Calculated properties

| compound | symmetry | case | functional | remark | result |
|---|---|---|---|---|---|
| GaAsS₄ | I4̄ | - | PET-OMat-S (machine-learned potential) | - | stiffness matrix element C44 18.32 GPa; Hill-averaged Poisson ratio 0.218; longitudinal acoustic velocity (polycrystalline average) 3.261 km s⁻¹; transverse acoustic velocity vT in polycrystalline form 1.959 km s⁻¹; Debye temperature (elastic) 218.6 K |
| Hf₃AuCu₂Zn₃ | P6̄2m | - | MACE-MPA-0 (machine-learned potential) | doubtful: it relaxed to a cell whose proportions differ from the given one's by over 8% | stiffness matrix element C44 60.56 GPa; Hill-averaged Poisson ratio 0.356; longitudinal acoustic velocity (polycrystalline average) 3.891 km s⁻¹; transverse acoustic velocity vT in polycrystalline form 1.841 km s⁻¹; Debye temperature (elastic) 241.0 K |
| K₄Na₂AsBi | P6̄m2 | - | GGA-PBEsol | - | stiffness matrix element C44 8.18 GPa; Hill-averaged Poisson ratio 0.245; longitudinal acoustic velocity (polycrystalline average) 3.118 km s⁻¹; transverse acoustic velocity vT in polycrystalline form 1.812 km s⁻¹; Debye temperature (elastic) 182.7 K |
| Fe₄CoPdNi₂ | I4/mmm | - | PET-OMat-S (machine-learned potential) | - | stiffness matrix element C44 106.2 GPa; Hill-averaged Poisson ratio 0.296; longitudinal acoustic velocity (polycrystalline average) 5.245 km s⁻¹; transverse acoustic velocity vT in polycrystalline form 2.821 km s⁻¹; Debye temperature (elastic) 410.9 K |
| Gd₄Fe₃CoSi₄ | I4̄2m | - | PET-OMat-S (machine-learned potential) | - | stiffness matrix element C44 33.06 GPa; Hill-averaged Poisson ratio 0.197; longitudinal acoustic velocity (polycrystalline average) 3.948 km s⁻¹; transverse acoustic velocity vT in polycrystalline form 2.425 km s⁻¹; Debye temperature (elastic) 302.6 K |
| LaTaN2O | P4mm | - | SevenNet-l3i5+D3(BJ) (machine-learned potential) | - | stiffness matrix element C44 53.85 GPa; Hill-averaged Poisson ratio 0.295 |
| BI3 | P63/m | at 8 GPa | PET-OMat-S+D3(BJ) (machine-learned potential) | - | stiffness matrix element C44 3.30 GPa; Hill-averaged Poisson ratio 0.378 |
| Pd₃Al₂Sn₃ | R3̄m | - | PET-OMAD-S (machine-learned potential) | - | stiffness matrix element C44 50.66 GPa; Hill-averaged Poisson ratio 0.352; longitudinal acoustic velocity (polycrystalline average) 4.137 km s⁻¹; transverse acoustic velocity vT in polycrystalline form 1.978 km s⁻¹; Debye temperature (elastic) 251.9 K |
| GdAgOTe | P4/nmm | - | HSE | - | stiffness matrix element C44 29.47 GPa; maximum local spin moment 6.945 μB; Hill-averaged Poisson ratio 0.285; longitudinal acoustic velocity (polycrystalline average) 3.865 km s⁻¹; transverse acoustic velocity vT in polycrystalline form 2.118 km s⁻¹; Debye temperature (elastic) 255.5 K |
| Al₇N₅As₂ | R3m | - | MACE-MPA-0 (machine-learned potential) | - | stiffness matrix element C44 6.60 GPa; Hill-averaged Poisson ratio 0.369 |
| In₁₃C₂ | R3̄m | - | PET-OMat-S (machine-learned potential) | - | stiffness matrix element C44 16.59 GPa; Hill-averaged Poisson ratio 0.289; longitudinal acoustic velocity (polycrystalline average) 3.263 km s⁻¹; transverse acoustic velocity vT in polycrystalline form 1.777 km s⁻¹; Debye temperature (elastic) 190.2 K |
| Ti₂WP₂ | P4/mbm | - | PET-MAD-S 1.6 (machine-learned potential) | - | stiffness matrix element C44 92.54 GPa; Hill-averaged Poisson ratio 0.293; longitudinal acoustic velocity (polycrystalline average) 5.840 km s⁻¹; transverse acoustic velocity vT in polycrystalline form 3.163 km s⁻¹; Debye temperature (elastic) 436.1 K |